Computed values

tetragonal MgS$_{5}$Zn$_{4}$ in #82, temperature: 300, grain: 20, mass of: Mg, mass: 65.4 / Boltzmann equation in r²SCAN, with Mg's mass set to 65.4 / relative coherence contribution to the lattice thermal conductivity at 300 K (BTE, r2SCAN, one element's mass changed): 0.88 % / Γ$_{4ph}$/Γ$_{total}$ of heat-carrying phonons at 300 K (r2SCAN, BTE, mass of one element changed): 16.7 % / mean free path above which phonons carry half of the heat at 300 K (Boltzmann transport equation, r²SCAN, altered mass for one element): 284.4 nm / lattice thermal conductivity along the a axis at 300 K from the Boltzmann transport equation in r2SCAN with the atomic mass of one element changed: 28.35 W/m·K / r2SCAN lattice thermal conductivity κ$_{lat}$ in the b direction at 300 K from the Boltzmann transport equation with one element's mass altered: 28.35 W/m·K / lattice thermal conductivity along the c axis at 300 K (BTE, r2SCAN, one element's mass modified): 26.62 W/m·K
tetragonal BLiO$_{4}$Si in #82, temperature: 300, mass of: Li, mass: 28.0 / Boltzmann equation in r²SCAN, with Li's mass set to 28 / relative coherence contribution to the lattice thermal conductivity at 300 K (BTE, r2SCAN, one element's mass changed): 1.71 % / Γ$_{4ph}$/Γ$_{total}$ of heat-carrying phonons at 300 K (r2SCAN, BTE, mass of one element changed): 7.8 % / mean free path above which phonons carry half of the heat at 300 K (Boltzmann transport equation, r²SCAN, altered mass for one element): 51.4 nm / lattice thermal conductivity along the a axis at 300 K from the Boltzmann transport equation in r2SCAN with the atomic mass of one element changed: 14.95 W/m·K / r2SCAN lattice thermal conductivity κ$_{lat}$ in the b direction at 300 K from the Boltzmann transport equation with one element's mass altered: 14.95 W/m·K / lattice thermal conductivity along the c axis at 300 K (BTE, r2SCAN, one element's mass modified): 14.72 W/m·K
tetragonal CdHgMg$_{2}$S$_{4}$ in #121, temperature: 300, mass of: Cd, mass: 200.6 / Boltzmann equation in r²SCAN+rVV10, with Cd's mass set to 200.6 / relative coherence contribution to the lattice thermal conductivity at 300 K (BTE, r2SCAN, one element's mass changed): 3.70 % / Γ$_{4ph}$/Γ$_{total}$ of heat-carrying phonons at 300 K (r2SCAN, BTE, mass of one element changed): 26.0 % / mean free path above which phonons carry half of the heat at 300 K (Boltzmann transport equation, r²SCAN, altered mass for one element): 15.6 nm / lattice thermal conductivity along the a axis at 300 K from the Boltzmann transport equation in r2SCAN with the atomic mass of one element changed: 4.59 W/m·K / r2SCAN lattice thermal conductivity κ$_{lat}$ in the b direction at 300 K from the Boltzmann transport equation with one element's mass altered: 4.59 W/m·K / lattice thermal conductivity along the c axis at 300 K (BTE, r2SCAN, one element's mass modified): 2.07 W/m·K
2H-AgCoO2 in P63/mmc, temperature: 300, mass of: Ag, mass: 59.0 / Boltzmann equation in r²SCAN, with Ag's mass set to 59 / relative coherence contribution to the lattice thermal conductivity at 300 K (BTE, r2SCAN, one element's mass changed): 0.12 % / Γ$_{4ph}$/Γ$_{total}$ of heat-carrying phonons at 300 K (r2SCAN, BTE, mass of one element changed): 10.9 % / mean free path above which phonons carry half of the heat at 300 K (Boltzmann transport equation, r²SCAN, altered mass for one element): 76.6 nm / lattice thermal conductivity along the a axis at 300 K from the Boltzmann transport equation in r2SCAN with the atomic mass of one element changed: 93.90 W/m·K / r2SCAN lattice thermal conductivity κ$_{lat}$ in the b direction at 300 K from the Boltzmann transport equation with one element's mass altered: 93.90 W/m·K / lattice thermal conductivity along the c axis at 300 K (BTE, r2SCAN, one element's mass modified): 46.64 W/m·K
ZnTa2O6 in P42/mnm, temperature: 300, mass of: Zn, mass: 24.3 / Boltzmann equation in r²SCAN, with Zn's mass set to 24.3 / relative coherence contribution to the lattice thermal conductivity at 300 K (BTE, r2SCAN, one element's mass changed): 13.28 % / Γ$_{4ph}$/Γ$_{total}$ of heat-carrying phonons at 300 K (r2SCAN, BTE, mass of one element changed): 14.2 % / mean free path above which phonons carry half of the heat at 300 K (Boltzmann transport equation, r²SCAN, altered mass for one element): 17.7 nm / lattice thermal conductivity along the a axis at 300 K from the Boltzmann transport equation in r2SCAN with the atomic mass of one element changed: 5.13 W/m·K / r2SCAN lattice thermal conductivity κ$_{lat}$ in the b direction at 300 K from the Boltzmann transport equation with one element's mass altered: 5.13 W/m·K / lattice thermal conductivity along the c axis at 300 K (BTE, r2SCAN, one element's mass modified): 4.34 W/m·K
trigonal MgSSeZn in #156, temperature: 300, mass of: Mg, mass: 112.3 / Boltzmann equation in r²SCAN+rVV10, with Mg's mass set to 112.3 / relative coherence contribution to the lattice thermal conductivity at 300 K (BTE, r2SCAN, one element's mass changed): 0.29 % / Γ$_{4ph}$/Γ$_{total}$ of heat-carrying phonons at 300 K (r2SCAN, BTE, mass of one element changed): 15.8 % / mean free path above which phonons carry half of the heat at 300 K (Boltzmann transport equation, r²SCAN, altered mass for one element): 159.8 nm / lattice thermal conductivity along the a axis at 300 K from the Boltzmann transport equation in r2SCAN with the atomic mass of one element changed: 17.20 W/m·K / r2SCAN lattice thermal conductivity κ$_{lat}$ in the b direction at 300 K from the Boltzmann transport equation with one element's mass altered: 17.20 W/m·K / lattice thermal conductivity along the c axis at 300 K (BTE, r2SCAN, one element's mass modified): 13.61 W/m·K
CuMgInTe3 in Cm, temperature: 300, mass of: Te, mass: 32.1 / Boltzmann equation in r²SCAN, with Te's mass set to 32.1 / relative coherence contribution to the lattice thermal conductivity at 300 K (BTE, r2SCAN, one element's mass changed): 1.13 % / Γ$_{4ph}$/Γ$_{total}$ of heat-carrying phonons at 300 K (r2SCAN, BTE, mass of one element changed): 18.0 % / mean free path above which phonons carry half of the heat at 300 K (Boltzmann transport equation, r²SCAN, altered mass for one element): 165.4 nm / lattice thermal conductivity along the a axis at 300 K from the Boltzmann transport equation in r2SCAN with the atomic mass of one element changed: 6.23 W/m·K / r2SCAN lattice thermal conductivity κ$_{lat}$ in the b direction at 300 K from the Boltzmann transport equation with one element's mass altered: 8.42 W/m·K / lattice thermal conductivity along the c axis at 300 K (BTE, r2SCAN, one element's mass modified): 6.05 W/m·K
tetragonal As$_{4}$Ga$_{4}$HgS in #82, temperature: 300, grain: 20, mass of: Hg, mass: 69.7 / Boltzmann equation in r²SCAN+rVV10, with Hg's mass set to 69.7 / relative coherence contribution to the lattice thermal conductivity at 300 K (BTE, r2SCAN, one element's mass changed): 2.68 % / Γ$_{4ph}$/Γ$_{total}$ of heat-carrying phonons at 300 K (r2SCAN, BTE, mass of one element changed): 13.3 % / mean free path above which phonons carry half of the heat at 300 K (Boltzmann transport equation, r²SCAN, altered mass for one element): 152.3 nm / lattice thermal conductivity along the a axis at 300 K from the Boltzmann transport equation in r2SCAN with the atomic mass of one element changed: 5.75 W/m·K / r2SCAN lattice thermal conductivity κ$_{lat}$ in the b direction at 300 K from the Boltzmann transport equation with one element's mass altered: 5.75 W/m·K / lattice thermal conductivity along the c axis at 300 K (BTE, r2SCAN, one element's mass modified): 5.93 W/m·K
hexagonal As$_{2}$Ca$_{3}$P in #189, temperature: 300, mass of: P, mass: 74.9 / Boltzmann equation in r²SCAN+rVV10, with P's mass set to 74.9 / relative coherence contribution to the lattice thermal conductivity at 300 K (BTE, r2SCAN, one element's mass changed): 5.09 % / Γ$_{4ph}$/Γ$_{total}$ of heat-carrying phonons at 300 K (r2SCAN, BTE, mass of one element changed): 4.8 % / mean free path above which phonons carry half of the heat at 300 K (Boltzmann transport equation, r²SCAN, altered mass for one element): 37.8 nm / lattice thermal conductivity along the a axis at 300 K from the Boltzmann transport equation in r2SCAN with the atomic mass of one element changed: 5.87 W/m·K / r2SCAN lattice thermal conductivity κ$_{lat}$ in the b direction at 300 K from the Boltzmann transport equation with one element's mass altered: 5.87 W/m·K / lattice thermal conductivity along the c axis at 300 K (BTE, r2SCAN, one element's mass modified): 5.88 W/m·K
NaGaGe2O6 in C2/c, temperature: 300, mass of: Ge, mass: 28.1 / Boltzmann equation in r²SCAN, with Ge's mass set to 28.1 / relative coherence contribution to the lattice thermal conductivity at 300 K (BTE, r2SCAN, one element's mass changed): 16.78 % / Γ$_{4ph}$/Γ$_{total}$ of heat-carrying phonons at 300 K (r2SCAN, BTE, mass of one element changed): 13.9 % / mean free path above which phonons carry half of the heat at 300 K (Boltzmann transport equation, r²SCAN, altered mass for one element): 16.0 nm / lattice thermal conductivity along the a axis at 300 K from the Boltzmann transport equation in r2SCAN with the atomic mass of one element changed: 3.13 W/m·K / r2SCAN lattice thermal conductivity κ$_{lat}$ in the b direction at 300 K from the Boltzmann transport equation with one element's mass altered: 3.43 W/m·K / lattice thermal conductivity along the c axis at 300 K (BTE, r2SCAN, one element's mass modified): 4.54 W/m·K
rhombohedral Bi$_{2}$S$_{2}$Te in #166, temperature: 300, mass of: Te, mass: 79.0 / Boltzmann equation in r²SCAN+rVV10, with Te's mass set to 79 / relative coherence contribution to the lattice thermal conductivity at 300 K (BTE, r2SCAN, one element's mass changed): 9.36 % / Γ$_{4ph}$/Γ$_{total}$ of heat-carrying phonons at 300 K (r2SCAN, BTE, mass of one element changed): 9.2 % / mean free path above which phonons carry half of the heat at 300 K (Boltzmann transport equation, r²SCAN, altered mass for one element): 18.7 nm / lattice thermal conductivity along the a axis at 300 K from the Boltzmann transport equation in r2SCAN with the atomic mass of one element changed: 2.36 W/m·K / r2SCAN lattice thermal conductivity κ$_{lat}$ in the b direction at 300 K from the Boltzmann transport equation with one element's mass altered: 2.36 W/m·K / lattice thermal conductivity along the c axis at 300 K (BTE, r2SCAN, one element's mass modified): 0.77 W/m·K
rhombohedral magnesium sulphite (MgSO$_{3}$) in #148, temperature: 300, mass of: S, mass: 79.0 / Boltzmann equation in r²SCAN, with S's mass set to 79 / relative coherence contribution to the lattice thermal conductivity at 300 K (BTE, r2SCAN, one element's mass changed): 12.52 % / Γ$_{4ph}$/Γ$_{total}$ of heat-carrying phonons at 300 K (r2SCAN, BTE, mass of one element changed): 4.3 % / mean free path above which phonons carry half of the heat at 300 K (Boltzmann transport equation, r²SCAN, altered mass for one element): 33.7 nm / lattice thermal conductivity along the a axis at 300 K from the Boltzmann transport equation in r2SCAN with the atomic mass of one element changed: 3.78 W/m·K / r2SCAN lattice thermal conductivity κ$_{lat}$ in the b direction at 300 K from the Boltzmann transport equation with one element's mass altered: 3.78 W/m·K / lattice thermal conductivity along the c axis at 300 K (BTE, r2SCAN, one element's mass modified): 4.75 W/m·K